Computed values

[LAK on r2SCAN geometries] amorphous In-Ga-O with In:Ga = 1:5, In atom (neighbours O at 2.09, 2.10, 2.18, 2.26 and 2.28 Å; nearest metal Ga at 2.92 Å; 2.17 Å from the defect) at an O vacancy (charge +1; the missing O was bonded to 1 In and 2 Ga; nearest metals Ga at 1.9 Å, In at 2.2 Å, Ga at 2.4 Å, Ga at 3.4 Å and Ga at 3.7 Å) (remark: a learned potential made the glass; this form is never the stable one in HSE06): s-orbital spin population in the atom's PAW sphere = 0.024 electrons, l = 1 projected spin population in the atom's PAW augmentation sphere = 0.021 electrons, net spin of d character in the atom's projector augmented-wave sphere = 0.006 electrons
[rev-vdW-DF2//r2SCAN+rVV10] bare Cu(111) surface, reaction RuO4 → RuO3* + O* at a full inhibitor layer of CF3COOH (bound by CF3COOH → C2O2F3* + ½ H2; 6.1 per nm²), less one molecule per cell,, 1.48 nm² cell (remark: not checked against measurements; the inhibitors move aside, over an unknown barrier): reaction energy before product desorption, relative to the separated reactants = -1.78 eV
[r2SCAN molecular dynamics] (101) surface of α-cristobalite (SiO2) with 4.9 Cl nm⁻², recoil ejection of O from the surface, kick along the outward normal to the O atom, which has 2 O-Si bonds to the surface and lies 1.87 Å below the highest atom, 1.63 nm² cell at 0 K, one trajectory after a recoil of 11.28 eV: normal kinetic energy of the O atom at 90.35 fs = 0.31 eV, normal kinetic energy of the O atom at 117.35 fs = 0.32 eV, normal kinetic energy of the O atom at 141.35 fs = 0.31 eV
[r2SCAN+rVV10] bare Mo(110), reaction MoO2Cl2 → MoO2Cl2* (between the inhibitors) at a full inhibitor layer of ethanethiol (bound by EtSH → C2H5S* + ½ H2; 5.9 per nm²), 1.54 nm² cell (remark: not checked against measurements; the inhibitors move aside, over an unknown barrier): reaction energy before product desorption, relative to the separated reactants = -3.02 eV
[B2GP-PLYP-D3(BJ)//ωB97X-D3(BJ)] gas-phase ion-pair formation e⁻ + dmp → (CH3)2NCH2CHCH2⁺ + H⁻ + e⁻, parent molecule: 3-dimethylaminopropyl radical (remark: not checked against measurements): thermodynamic energy threshold E_thr at 0 K = 8.49 eV
[B2GP-PLYP-D3(BJ)//ωB97X-D3(BJ)] the gas-phase ion-pair formation e⁻ + InMe2(NEtMe) → InMe2⁻ + NEtMe⁺ (rearranged) + e⁻ (remark: not checked against measurements): thermodynamic energy threshold E_thr at 0 K = 6.65 eV
[r2SCAN on r2SCAN+rVV10 geometries] Ru(0001) slab with an ordered (2×2) overlayer of O adatoms in threefold hcp positions (¼ monolayer), surface O atom (bonded to 3 Ru, and to Al of the adsorbate; 0.1 Å above the adsorbate-free surface's top heavy atom) beside intact adsorbed AlCl3, coverage 0.99 per nm²: net Bader charge of the oxygen atom in the ground state = -1.22 e, QTAIM charge of O in the presence of the core hole, including the hole's charge = -0.83 e
[r2SCAN+rVV10] a single Cu adatom on one layer of pseudomorphic Pt on W(110) (remark: this method missed its lab check on metal adatoms; the added element's arrangement is assumed): energy change on adsorbing an isolated atom on the surface (negative if bound) = -3.435 eV
[HSE06 on r2SCAN geometries] amorphous InGaZnO4 cooled from the melt at 270 K/ps, In atom (bonded to 5 O; 2.42 Å from the defect) at interstitial H (charge +1; as a hydroxyl; nearest metals In at 2.4 Å, In at 2.6 Å, Zn at 2.8 Å, Zn at 2.8 Å and Ga at 2.8 Å) (remark: such values missed their lab check, which had only other elements; a learned potential made the glass): ¹¹⁵In quadrupolar coupling constant C_Q = -268 MHz
[HSE06] C (Fd-3m), Zn on C's site: ZPL position for hole capture by a center of charge -2 = 3.02 eV, Franck–Condon shift for hole capture at charge -2 = 0.13 eV, average phonon energy for hole capture in charge state -2 = 124 meV, lower bound to the Huang-Rhys S factor for hole capture at a centre in charge state -2 = 1.1, ΔE_b (classical, nonradiative hole capture, q = -2) = 15.73 eV, peak photon energy emitted if hole capture by the -2 charge state is radiative = 2.89 eV
[rev-vdW-DF2] SiH3F(ads) → SiH3(ads) + F(ads) on C54-TiSi2(131) (Si/Ti termination, a < b < c) (remark: not checked against measurements): ΔE_rxn (species adsorbed separately) = -1.03 eV
[r2SCAN+rVV10] substrate-free HfO2 film 5 cation layers thick, cut parallel to the (-111) plane of the monoclinic P21/c crystal, with 3 NH3 taken up on each face per 44 Å² cell (remark: not checked against measurements): Δd_1,2/d_bulk (cation layers counted from the surface, average of both surfaces) = 0.2 %, Δd_2,3/d_bulk (cation layers counted from the surface, average of both surfaces) = 0.2 %
[rev-vdW-DF2] clean TiN(100) surface, ordered monolayer of the phosphonic acid C2H7O3P (R-PO(OH)2 → RPO3H* + ½ H2, R = ethyl) (remark: this kind of calculation missed its lab check): packing density with the lowest energy per molecule among 3.2, 3.74 and 4.48 = 3.20 molecules/nm²
[optB88-vdW//r2SCAN+rVV10] amorphous Si3N4 with 4.3 NH2 and 4.3 NH per 100 Å² of surface, (2,4-dimethylpentadienyl)(ethylcyclopentadienyl)ruthenium adsorbed on a full inhibitor layer of acetylacetone (enol) (bound by Hacac + NH2* → C5H7O2* + NH3; 3.4 per nm²), less one molecule per cell,, 1.16 nm² cell (remark: not checked against measurements; crowded by its periodic images; one patch of a glass that a learned potential made; the slab has a lower form): adsorption energy of the intact molecule, negative when bound = -1.17 eV
[LAK] Ni5Al3 (Cmmm), r2SCAN structure, axes c < a < b: G/A (ballistic) across (001) = 0.631 ×10¹⁵ S/m², G/A (ballistic) across (100) = 0.677 ×10¹⁵ S/m², G/A (ballistic) across (010) = 0.423 ×10¹⁵ S/m², G/A (ballistic) across (110) = 0.578 ×10¹⁵ S/m², G/A (ballistic) across (101) = 0.632 ×10¹⁵ S/m², G/A (ballistic) across (011) = 0.603 ×10¹⁵ S/m²
[PBEsol (partly with r2SCAN force constants) + Boltzmann transport (3- and 4-phonon and isotope scattering)] monoclinic ZrO2 (P21/c), 300 K, relaxation-time approximation (remark: the host's anharmonic force constants fit less well than usual): frequency below which phonons contribute 10% of κ_L = 0.89 THz, frequency below which phonons contribute 50% of κ_L = 2.8 THz, frequency below which phonons contribute 90% of κ_L = 8.0 THz
[r2SCAN] GaAs, complex formed by Ga-site Si and As-site O, charge +2, atom: O with 1 Si at 1.63 Å and 1 Ga at 1.99 Å, part of the defect: net Bader charge on O in the ground state = -1.47 e
[LDA] scandium-doped wurtzite AlN (25% of cation sites), (0001) film at -2% biaxial strain, one quasi-random Al36Sc12N48 cell (remark: not checked against measurements): piezoelectrically stiffened longitudinal sound velocity along the c axis = 9.55 km s⁻¹
[a mean-field microkinetic model on RPBE//rev-vdW-DF2 (worse than guessing on published processes)] thermal ALD of Mo3Si on Si-terminated Mo3Si(110) from MoH2Cp2, then SiHCl3, then H2, doses: 10 Pa for 2 s then 100 Pa for 10 s then 100 Pa for 10 s, with 5 s purges (remark: this model missed its lab check; growth from the precursor alone may be false; the model has no sink for the precursor's carbon, so any that stays limits growth; some by-products' volatility is assumed; no growth of Mo3Si; that may be false, as this functional puts deposition too far uphill; not yet steady): net number of Mo atoms deposited per unit area per cycle at 100 °C = 0.00 atoms/nm², net number of Si atoms deposited per unit area per cycle at 100 °C = 0.00 atoms/nm²
[HSE06] 4H-SiC, complex formed by O at an interstitial site and a native C interstitial, in its lowest form at each charge (remark: not checked against measurements): minimum eigenvalue of the elastic dipole tensor P(q = +1), electron chemical potential at the VBM (positive for a defect that expands the host) = 10.6 eV, median eigenvalue of P_ij for q = +1 and E_F = E_v (positive = lattice expansion) = 16.4 eV, P_1 in the +1 charge state for E_F = E_v (elastic dipole principal values ordered P_1 ≥ P_2 ≥ P_3, positive for dilatation of the crystal) = 52.4 eV
[transition-state theory on r2SCAN+rVV10] Si(100)-(2×1), with one Cl on each dimer atom, SnCl4 adsorbed, 1.18 nm² cell, gas at 10 Pa (remark: not checked against measurements): log10 of the fractional coverage of physisorbed or chemisorbed intact molecules in equilibrium with the gas at 250 °C, not counting reactions = -9.8
[harmonic transition-state theory on optB88-vdW//rev-vdW-DF2] decomposition of adsorbed CH2N to adsorbed HCN and adsorbed H on the nitrogen-terminated (10-11) face of ε-TaN (remark: the same calculation in rev-vdW-DF2 missed its lab check on barriers): log10(k_f/s⁻¹) at 200 °C = 8.2, log10(k_f/s⁻¹) at 300 °C = 9.1, log10(k_f/s⁻¹) at 400 °C = 9.8, log10 of the reverse rate constant in s⁻¹ at 300 °C, per site at unit coverages = 1.9
[r2SCAN-D4//ωB97X-D3(BJ)] gas-phase dissociative electron attachment e⁻ + Mo(vinyl)F5 → Mo(vinyl)F4⁻ + F (remark: not checked against measurements): thermodynamic energy threshold E_thr at 0 K = 0.95 eV
[scalar-relativistic CCSD(T)] Mg + Al system (two neutral atoms in free space), lowest electronic state found, relative to the separate atoms (remark: not checked against measurements): E_int at R = 0.35 Å = 1040.2 eV, E_int at R = 0.4 Å = 753.0 eV, E_int at R = 0.45 Å = 568.8 eV, E_int at R = 0.5 Å = 447.4 eV, E_int at R = 0.6 Å = 282.7 eV, E_int at R = 0.7 Å = 165.8 eV